Simulation summary

cubic BAs in F-43m / MS2 / hole effective mass (harmonic mean over directions) 0.259 mₑ
C54 titanium disilicide in #70, +1% (001) biaxial strain / DFT (PBEsol) / room-temperature resistivity 11.7 μΩ-cm; vs experiment: unstrained TiSi2 (Fddd): resistivity 16.9 μΩ cm (293 K)
tetragonal N1 Ru1 Ta1 in #129 / WC / density of states within about 0.2 eV of the Fermi energy 0.711 states/eV per atom
NaInO2 in R-3m, +1% uniaxial strain along [0001] / PET-OMat-S (machine-learned potential) / volume 13.0 Å³/atom